Simulation summary

* SiCl4 on TaSi2(10-12) with Si termination and an F precoverage of 15.7 per nm², 1.53 nm² cell: rev-vdW-DF2 (remark: this method missed its lab check on clean surfaces; the surface itself rearranges; the layer rearranges into a lower form than its reference; the layer has a lower arrangement that the search missed; the search may have missed a lower arrangement of the layer; may include a further rebuilding of the surface) adsorbate binding energy (negative = attractive) -0.31 eV, adsorption energy difference from the bare surface (positive if weaker) 0.10 eV
* α-cristobalite SiO2(101) with a single-silanol density of 4.9 nm⁻², band of the Si-O stretch of OH bonded to Si (mixed with the motion of the slab's own bonds; one mode per cell) at the reacting site after the step O-Hf(OMe)3* + H2S → O-Hf(OMe)2(SH)* + MeOH (earlier: Hf(OMe)4 monomer binds at O-H and loses OMe as MeOH), 1.6 nm² cell: PBEsol (remark: not checked against measurements; the product may have lower forms; rough, from few k-points) integrated IR absorption intensity per cell, summed over both in-plane polarisations 22 km/mol
* amorphous In-Ga-Zn oxide (In:Ga:Zn = 1:4:1), O atom (of a hydroxyl; neighbours Ga at 1.85 Å (which has 4 O), In at 2.11 Å (5 O); H at 1.020 Å; 1.02 Å from the defect) at interstitial H (charge +1; as a hydroxyl; nearest metals In at 2.4 Å, Ga at 2.5 Å, Ga at 2.6 Å, Ga at 2.8 Å and Ga at 3.0 Å), 1 eV broadening, energy scale calibrated to ZnO's measured peak: r2SCAN with a full core hole (remark: not checked against measurements; a learned potential made the glass) X-ray absorption cross-section σ at O K-edge peak 1 of 3 0.97 Mb, σ_abs at O K-edge peak 2 of 3 1.60 Mb, O K-edge XANES peak cross-section (peak 3 of 3) 0.67 Mb
* distorted form of the adsorbate-free c-TaN(100) surface, S atom (bonded to Ta of the surface) of reacted SF4 (split into S (on Ta) and 4 × F (on Ta)), coverage 0.65 per nm²: r2SCAN on r2SCAN+rVV10 geometries (remark: the thin slab distorts; the surface is metastable, as it has a lower form; other products may be lower) Bader charge on S in the ground state -0.66 e, Q_Bader of S (final state, incl. core-hole charge) -0.45 e, ΔN_Bader of the adsorbate (core-hole state minus ground state, overestimates charge transfer) 0.83
* hydroxylated monoclinic-phase ZrO2(001) at 7.5 bridging OH per nm², reaction O-TiCl3* + H2O → O-TiCl2(OH)* + HCl (co-reactant's ligand exchange; following O-H* + TiCl4 → O-TiCl3* + HCl; the grafted Ti is bonded to two O and one OH of the surface), 1.07 nm² cell: r2SCAN+rVV10 (remark: this method missed its lab check on barriers; a lower path may exist; the barrier may be largely the molecule's release from another site) activation energy Ea measured from the adsorbed state 1.69 eV, ETS relative to the separated reactants 0.38 eV, Eb,rev from an intermediate state 0.81 eV
* t-ZrO2:Zn (P42/nmc) with 3.12% Zn on the cation sublattice and 1.56% charge-compensating V_O on the O sublattice, clamped to the polar phase's (111) plane at 0% biaxial strain, in its own lowest orientation, one quasi-random Zr31ZnO63 cell: r2SCAN (remark: the same calculation in r2SCAN+rVV10 missed its lab check) ΔE vs. polar Pca21 film 17.2 meV per formula unit
* AlN, defect pair of Si replacing Al and an Al vacancy defect, net spin 1 μB at charge -1 and 0 μB at charge -2, in a metastable form at charge -1: HSE06 (remark: such energies were too low in their lab check) vertical emission energy for recombination of a conduction band electron with the defect in charge state -1 2.35 eV, vertical photoionization energy for electron emission from charge state -2 3.88 eV, photon energy of vertical emission on hole capture at charge -2, if radiative 1.71 eV, vertical photoionization energy for hole emission from charge state -1 3.24 eV
* a C vacancy near the interface of SiO2 on 4H-SiC(1-100), 0.2 Å into the 4H-SiC from interface 1, at a site bonded to 1 O + 3 Si: HISS (remark: one site in one model; the defect moves or rebonds away from this site; its rebonding leaves an atom further out short of a bond; not converged with the cell's size; the same calculation in HSE06 missed its lab check) disproportionation energy U_eff for 2 D^q → D^(q+1) + D^(q−1), q = -1 -0.03 eV
* the reaction Cu(P(CH3)3)(acac)* → Cu(CH3C(O)CHC(CH2)O)(P(CH3)3)* + H* on Al-terminated θ-CuAl2(001) precovered with 21.9 Cu per nm², 1.83 nm² cell, acac: acetylacetonate: RPBE//rev-vdW-DF2 (remark: the surface itself rearranges; a bond is so stretched that an adsorbate may be little more than its pieces; the layer rearranges into a lower form than its reference; an adsorbed state may be short-lived; it may split as it lands; counts from the reactant's rearranged layer; the top may be too high, as its layer is in a higher form than the reactant's; the layer is metastable) barrier height from the adsorbed reactant to the transition state 1.36 eV
* interstitial H near the interface of amorphous La2O3 on amorphous HfO2, 6.3 Å into the amorphous La2O3 from interface 2, bonded to 1 O at charge +1, bonded to 4 La at charge -1: TASK (remark: one site in one model; shallow levels aren't counted; its depth differs with its charge) energetically favored charge state with the Fermi level at the top of the valence band of amorphous La2O3 1 e, thermodynamically stable charge state for EF at the a-La2O3 CBM -1 e
* orthorhombic (oIII, Pca2_1) ZrO2 with 1.56% of its oxygen sites left vacant without charge compensation, (111) film at 0% biaxial strain, Zr32O63 cell, lowest unconstrained path found for polarization reversal in 32 formula units: r2SCAN (remark: not checked against measurements; a path that begins at a vacancy wasn't tried) polarization switching barrier 38.8 meV per formula unit
* C54-type TiSi2(001), clean and reconstructed, after I adsorption at 0.6 nm⁻², 1.57 nm² cell: r2SCAN+rVV10 (remark: from a provisional projection) bond-averaged I-Ti ICOHP for added I atoms with Ti coordination number 2 -1.90 eV, average I–Ti ICOBI of added I atoms coordinated to 2 Ti 0.41
* amorphous ternary oxide containing indium and zinc in a mole ratio of 2 to 1, In atom (neighbours O at 2.07, 2.07, 2.08, 2.13 and 2.23 Å; nearest metal Zn at 3.25 Å; 2.8 Å from the defect) at interstitial H (charge +1; as a hydroxyl; nearest metals Zn at 2.3 Å, In at 2.6 Å, In at 2.7 Å, In at 2.8 Å and In at 3.0 Å): r2SCAN (remark: not checked against measurements; a learned potential made the glass; without the cell's charged background, about 0.2 eV higher per unit of positive charge; with the core hole its sign may differ) initial-state contribution to the In 1s binding energy shift from the average over In atoms in the defect-free film -0.18 eV, initial-state In 1s core-level binding energy shift relative to the same atom in the defect-free structure 0.39 eV
* Al(N(CH3)2)Cp adsorbed on Al-terminated Ni2Al3(10-11): rev-vdW-DF2 (remark: this method missed its lab check) formation energy referenced to solid Al and gas-phase CH4, NH3 and H2 5.36 eV
* 4H-SiC, vanadium replacing Si, 4H polytype, charge -1, spin 1, on the quasi-cubic site of Si, about C3v symmetry, nucleus: Si with 4 C at 1.85 to 1.91 Å, 3.14 Å from the atom with the most spin, mean of 3 alike: DD-PBE0 on HSE06 geometries ∫(ρ↑ − ρ↓) dV over the atom's Voronoi cell 0.009 electrons
* GeSe with an amorphous structure, reaction Ge-Se + NH3 → Ge-NH2 + H-Se of one molecule with one Ge-Se bond, at one 2.5 Å bond picked for a low transition state, with the attacked Ge bonded to 2 Se, and the leaving Se to 2 Ge at an angle of 93° to the bond: PBE0-D3(BJ) on r2SCAN+rVV10 geometries (remark: the same calculation in r2SCAN+rVV10 missed its lab check on reaction energies; a learned potential made the glass; the attacked bond doesn't fully break) energy of reaction from the separated gas molecule and glass, negative when energetically favored 1.07 eV
* OH⁻-mediated Ge–O cleavage of Ge(OH)3-OSiH3, a cluster model of oxidized SiGe, in aqueous solution, 1 further explicit water, etchant at 1 mol/L, associative path: DLPNO-CCSD(T)/CBS//B3LYP-D4 plus ωB97M-V/SMD solvation (remark: this method missed its lab check; with so few waters the barrier may be far off) activation free energy at 25 °C (largest rise from the reactants or any earlier minimum) 42.1 kJ mol⁻¹, log₁₀(k_TST/s⁻¹) per bond (25 °C, [etchant] = 1 M) 5.4
* Cl diffusion along the coincidence interface of W(001) with TiN(001), matched at 8:9 surface cells, rotated by 45°, TiN strained by -0.2% and -0.2%: RPBE (remark: the same calculation in r2SCAN missed its lab check; an idealized interface; may depend on the cell's width) Cl interstitial(cy) migration barrier along [-100] 2.53 eV
* beta-Si3N4, defect pair of Mg replacing Si and Ti replacing Si, charge -1, spin 1/2, about C1 symmetry, nucleus: Ti with 4 N at 1.77 to 1.91 Å, part of the defect, 4.59 Å from the atom with the most spin: HSE06 (remark: transition-metal guests' couplings missed their lab check) A_iso(⁴⁷Ti) 0.09 MHz, axial component of the ⁴⁷Ti hyperfine tensor, (A∥ − a_iso)/2 -0.03 MHz
* Al (No. 225), Ar diffusing interstitially, at rest Ar takes a site of Al and pushes that atom out: r2SCAN (remark: not checked against measurements; the small cell strains the interstitial, raising its energy; the small cell strains the saddle, raising its energy; reaching this path from the most stable site may cost more) 3D migration energy barrier Em without zero-point correction 0.70 eV, migration energy for three-dimensional diffusion including zero-point energy 0.69 eV
* the reaction CoCp(CO)2* → CoCp(CO)* + CO* on Co/Si-terminated CoSi2(110): harmonic transition-state theory on rev-vdW-DF2 (remark: this method missed its lab check on barriers; it probably has a faster way to split) 200 °C forward rate constant, log10(k/s⁻¹) 9.1, 300 °C forward rate constant, log10(k/s⁻¹) 9.8, 400 °C forward rate constant, log10(k/s⁻¹) 10.3, log10 of the site-normalized backward rate constant in s⁻¹ at unit coverages, 300 °C -1.2, log10 of the probability of reaction per surface impingement from the gas at 300 °C 0.0
* the reaction SiCl4* → SiCl3* + Cl* on Ru/Si-terminated CsCl-type RuSi(110) precovered with 14.4 Si per nm², 0.97 nm² cell: r2SCAN+rVV10//rev-vdW-DF2 (remark: not checked against measurements; the surface itself rearranges) reaction energy E_rxn, non-interacting separate adsorbates -0.57 eV
* amorphous ternary oxide containing gallium and zinc in a mole ratio of 1 to 2, O atom (bonded to 2 Ga and 1 Zn; 3.79 Å from the defect) at interstitial H (charge +1; as a hydroxyl; nearest metals Zn at 2.3 Å, Zn at 2.4 Å, Ga at 2.6 Å, Zn at 2.7 Å and Zn at 3.1 Å): HSE06 on r2SCAN geometries (remark: such values missed their lab check; a learned potential made the glass; includes a lasting rearrangement of the glass) C_Q(¹⁷O) 3.99 MHz
* vapor-phase conversion of VCl4 and AlH3 into VHCl3 and AlH2Cl by exchange of ligands: ωB97X-D3(BJ) entropy change of the reaction at 298 K and 1 bar 42.3 J/(mol K)